| compound | symmetry | case | measured | method | remark | formation energy [eV/atom] |
|---|---|---|---|---|---|---|
| orthorhombic Mg3PSb | #67 | - | - | r²SCAN | doubtful: it includes the strain energy of another functional's geometry | -0.48 |
| cubic zinc telluride (ZnTe) | #216 | - | formation enthalpy = -117.57 kJ/mol | PET-OMat-S (machine-learned potential) | - | -0.48 |
| CdZnO2 | Cm | - | - | GGA-PBE | - | -1.20 |
| monoclinic In3Ga2As5 | #8 | - | - | PET-OMAD-S (machine-learned potential) | - | -0.23 |
| orthorhombic Mg4CdO5 | #71 | - | - | GGA-PBE | - | -2.29 |
| Mg2Ge2As3P | C2 | - | - | GGA-PBE | - | -0.29 |
| cubic Nb2Cd3P4 | #215 | - | - | LAK | doubtful: it includes the strain energy of another functional's geometry | -0.08 |
| AlGa3Te4 | - | sheet | - | PET-OMat-S+D3(BJ) (machine-learned potential) | - | -0.16 |
| monoclinic SiGeN2O | #9 | - | - | GGA-PBE | - | -1.08 |
| rhombohedral perovskite lanthanum aluminum oxide | - | - | formation enthalpy = -1801.6 kJ/mol (perovskite, 298 K) | r²SCAN | - | -3.69 |
| monoclinic Pd4Si3Ge | #6 | - | - | AM05 | doubtful: it includes the strain energy of another functional's geometry | -0.56 |
| Ta2NbGe6 | C222 | - | - | PET-OMAD-S (machine-learned potential) | - | -0.37 |